HfB2 (P6/mmm, No. 191), C at a vacancy trap on the B sublattice, carbon with 3 B in its first coordination shell
functional: r²SCAN+rVV10 on rescaled r²SCAN geometries
remark: not checked against measurements
binding energy of interstitial carbon to the vacancy excluding ZPE (positive for attraction): 6.25 eV
C–vacancy binding energy (relative to interstitial C, positive for attraction, with r2SCAN ZPE correction): 6.30 eV

Si2N2O (Cmc21), O on N's site, net spin 1 μB at charge -2 and 0 μB at charge -3
functional: HISS + one-dimensional multiphonon theory with HSE06 coupling
remark: one charge is never the lowest (negative U); one vibration describes it poorly; the repulsion is overstated; such values missed their lab check badly, and real capture can be far faster
electron capture cross-section σn at 300 K via direct multiphonon emission, defect charge q = -2 before capture: 2e-24 cm²

slab of Ge(111) whose top-layer atoms are each capped with one H, etch step (*Ge)GeH2F + H2O(g) → *GeH + GeH2F(OH)(g) (H2O breaking the last Ge-Ge back bond), cell area 1.25 nm²
functional: r²SCAN+rVV10
change Δp in the outward component of the cell's electric dipole moment from the starting surface to the activated complex: 0.36 e Å
net charge on the reacting O atom at the transition state from Hirshfeld population analysis: -0.16 e
net charge on the reacting H atom at the transition state from Hirshfeld population analysis: 0.07 e
change in outward dipole moment per cell after the reaction step and removal of any gaseous product, relative to the surface before the step: 0.09 e Å

reaction SiI* → I* + Si* on Si/Ti-terminated Ti5Si3(0001)
functional: r²SCAN+rVV10//rev-vdW-DF2
remark: not checked against measurements; run without spin, with rev-vdW-DF2's change with spin added; the program warned about an electronic state
ΔrE for separately adsorbed species: -1.51 eV

4H-SiC (P63mc), O on C's site next to Ti on Si's site, 4H polytype, charge +1, spin 1/2, on the hexagonal site of C and the quasi-cubic site of Si, about Cs symmetry, nucleus: O with 3 Si at 1.90 to 1.92 Å and 1 Ti at 2.13 Å, part of the defect, 2.13 Å from the atom with the most spin
functional: HSE
oxygen-17 hyperfine interaction tensor eigenvalue closest to zero: 0.79 MHz
¹⁷O A-tensor eigenvalue of intermediate magnitude: 1.23 MHz
largest-magnitude principal value of the ¹⁷O hyperfine tensor: -7.02 MHz
core contribution to the ¹⁷O Fermi contact term: 0.81 MHz

the aqueous equilibrium [WO2(C3H2O4)(OH)(H2O)]⁻ + C3H4O4 ⇌ [WO2(C3H3O4)2(OH)]⁻ + H2O, ligand, in any protonation state: malonate
functional: PBE0-D3(BJ)/SMD//B3LYP-D4 with no outer waters
remark: not checked against measurements, and ωB97M-V/SMD's mean absolute error on binding constants is 9.3 log units
log Keq at 25 °C: 0.0

amorphous InGaZnO4 of low density (5.53 g/cm³), O atom (bonded to 1 In and 2 Ga; 2.85 Å from the defect) at an O vacancy (charge 0; the missing O was bonded to 2 In and 2 Ga; nearest metals Ga at 1.8 Å, In at 1.9 Å, Ga at 2.4 Å, In at 2.6 Å and Ga at 3.4 Å)
functional: LAK on r²SCAN geometries
remark: such values missed their lab check; a learned potential made the glass
electric quadrupole coupling constant C_Q of the O-17 nucleus: 5.18 MHz

amorphous In-Ga-Zn oxide (In:Ga:Zn = 1:2:1), O atom (bonded to 1 In and 2 Ga; 2.57 Å from the defect) at an O vacancy (charge +2; the missing O was bonded to 2 Ga and 1 Zn; nearest metals Zn at 2.1 Å, Ga at 2.3 Å, Ga at 2.9 Å, Ga at 3.0 Å and Zn at 3.7 Å)
functional: HSE06 on r²SCAN geometries
remark: such values missed their lab check; a learned potential made the glass
electric quadrupole coupling constant C_Q of the O-17 nucleus: 5.27 MHz

Si-I, Ga substitutional adjacent to a Ni interstitial (Ga_Si–Ni_i), charge 0, spin 1/2, about Cs symmetry, nucleus: Si with 4 Si at 2.34 to 2.46 Å and 1 Ni at 2.36 Å, 2.36 Å from the atom with the most spin, mean of 2 alike
functional: DD-PBE0 on HSE06 geometries
net spin within the atom's Voronoi cell: 0.008 electrons

bare Ru(0001), band of the bend of CH bonded to two C and two Ru (mixed with the bend of CH bonded to two C and Ru; the higher in wavenumber of 2 such; one mode per cell) at the reacting site after the step RuCp2 → Ru(C5H5)* + C5H5*, 1.0 nm² cell
functional: r²SCAN+rVV10
remark: not checked against measurements; the product may have lower forms
IIR per cell (E ⊥ surface): 0.1 km/mol

beta-Ga2O3 (C2/m, No. 12), C on the O site (C_O), O site of threefold coordination with two tetrahedrally coordinated Ga neighbors, -1 charge state, 1 unpaired e⁻, without free-carrier scattering, defect density 1×10^20 cm^-3
functional: r²SCAN + T-matrix and Boltzmann transport
remark: this method missed its lab check on dopants that give free carriers; leaves out scattering by the defect's spin or reorientation
average phonon-defect scattering rate at 1.5 THz due to the mass difference only: 0.0012 ns⁻¹
average phonon-defect scattering rate at 2 THz due to the mass difference only: 0.0041 ns⁻¹
average phonon-defect scattering rate at 3 THz due to the mass difference only: 0.019 ns⁻¹
average phonon-defect scattering rate at 4 THz due to the mass difference only: 0.074 ns⁻¹
average phonon-defect scattering rate at 6 THz due to the mass difference only: 2.5 ns⁻¹

the gas-phase dissociation Mg(EtCp)(NH2)⁻ → Mg(EtCp) + NH2⁻
functional: ωB97M-V//ωB97X-D3(BJ)
remark: not checked against measurements; the ion is at best metastable
energy of dissociation at 0 K: 2.88 eV

TiO2 (anatase, 16 f.u.) with Er on 1 of the Ti sites and 1 H in interstitial positions, most stable configuration found, fully relaxed, Pm symmetry, ideal anatase axes, a ≤ b
functional: PBEsol on r²SCAN+rVV10 geometries
remark: not checked against measurements
average a-axis dynamical effective charge of oxygen: -3.07 e
⟨Z*bb⟩ of O: -3.15 e
mean Born effective charge Z*cc of O: -2.76 e
average a-axis dynamical effective charge of hydrogen: 0.50 e
⟨Z*bb⟩ of H: 0.65 e
mean Born effective charge Z*cc of H: 0.40 e

surface reaction Cu(hfac)(cod)* -> Cu(cyclo[CH2CH2CHCHCH2CHCHCH])(hfac)* + H* over the Al-terminated (001) surface of θ-phase CuAl2 precovered with 3.8 C2H5 per nm², 1.83 nm² cell, cod: 1,5-cyclooctadiene, hfac: hexafluoroacetylacetonate
functional: r²SCAN+rVV10//rev-vdW-DF2
remark: the same calculation in rev-vdW-DF2 missed its lab check on clean surfaces' barriers; the layer rearranges into a higher form than its reference, and a lower one may exist; an adsorbed state may be short-lived; it may split as it lands; the surface itself rearranges
energy barrier for the surface reaction from the adsorbed initial state: 1.80 eV

InN(0001)-(2×2)-In_ad, clean surface, neutral P atom on N's site, 1.30 nm² supercell
functional: rev-vdW-DF2//r²SCAN+rVV10
remark: r2SCAN+rVV10 missed its lab check; its electronic state is in doubt
segregation energy from the sixth atomic layer to the second atomic layer, negative if favourable: -0.66 eV

amorphous mixed oxide of indium, gallium and zinc in the atomic proportions 2:3:1, O atom (bonded to 1 In and 2 Ga at 1.88 to 2.15 Å), undefected host, quenched structure no. 3
functional: LAK on r²SCAN geometries
remark: such values missed their lab check; a learned potential made the glass
electric quadrupole coupling constant C_Q of the O-17 nucleus: 5.39 MHz

AlN(0001) otherwise covered with H, reaction N2H4(g) + C2H5* → N2H3* + C2H6(g) (exchange with a surface group; the molecule's H atom bonds to the surface group's C atom, and the rest of the molecule stays on the surface) at a surface Al atom, H on three top atoms in four, a neighbouring Al bears H, 1.00 nm² cell
functional: r²SCAN+rVV10
remark: its k-points omit Γ, so the gap may be too wide; the surface rearranged as it relaxed
highest occupied level of the slab relative to the vacuum level before the reaction: -7.32 eV
vacuum-referenced LUMO level of the slab prior to the reaction: -3.37 eV
post-reaction HOMO level of the slab relative to E_vac (any gaseous by-product removed): -6.50 eV

amorphous In-Ga-Zn oxide (In:Ga:Zn = 2:1:3), Zn atom (bonded to 4 O at 1.93 to 2.05 Å), defect-free, quenched sample 5
functional: r²SCAN with semicore states
remark: such values missed their lab check; a learned potential made the glass
C_Q (e²qQ/h) of ⁶⁷Zn: 22.8 MHz

Pca2_1 HfO2 (101) slab in vacuum (12 cation layers), polar axis along c, 3 H2O adsorbed on each surface and 1 H⁺ transferred from the positive to the negative surface per 36 Å² cell
functional: one-shot HSE06 on r²SCAN+rVV10 orbitals and geometries
remark: not checked against measurements; the bare film is only metastable
energy change per cell on H2O uptake, relative to the bare film (negative if favourable): -9.611 eV

bare hexagonal La2O3(0001), band of the symmetric N-C stretch of CH3 bonded to N (one mode per cell) at the reacting site after the step SiMe3(NMe2) → SiMe3* + NMe2*, 1.2 nm² cell
functional: r²SCAN+rVV10
remark: such values missed their lab check in r2SCAN+rVV10; the product may have lower forms
ω_harm: 908 cm-1

additional zirconium atom in the amorphous Ti42Si8N50 matrix, relaxed from the largest voids, site-averaged
functional: PBEsol on r²SCAN geometries
remark: the same calculation in r2SCAN missed its lab check; a learned potential made the glass; other atoms move most in some hops; single hops understate the barrier to diffusion
Em of the easiest single hop: 1.69 eV
solution energy at the easiest hop's saddle against bulk Zr: -0.38 eV

Ge vacancy near the SiO2/Si0.5Ge0.5(001) interface (Si0.5Ge0.5 strained to Si), interface 2, 4.9 Å on the Si0.5Ge0.5 side, 2 Ge + 2 Si coordination at the site, EF = EV of Si0.5Ge0.5, vs. Ge
functional: HSE
remark: one site in one model; a nearby site is lower; a lower state of another sort isn't counted; the defect moves or rebonds away from this site; not checked against measurements
E_form(q = -2): 3.93 eV

loss of one Cl atom from adsorbed Al(CH3)2Cl to the Al/Ru-terminated RuAl(110) surface, leaving Al(CH3)2* and Cl*
functional: rev-vdW-DF2
remark: this method missed its lab check; it probably has a faster way to split; no saddle, as the path falls straight to the products; the top lies below the separated reactants or products
energy barrier of the proposed pathway from the adsorbed reactant: -0.04 eV
highest energy on the proposed pathway, relative to the vapor-phase reactant: -1.98 eV

an intermediate of the gas-phase protolysis Pt(OH)F5 + H2O → Pt(OH)2F4 + HF, triplet, whose only reacting bonds are the old Pt-F and the new H-F
functional: ωB97M-V//ωB97X-D3(BJ)
remark: not checked against measurements; strong spin-orbit coupling is left out
H − H(separated reactants) at 298 K: 2.7 kJ/mol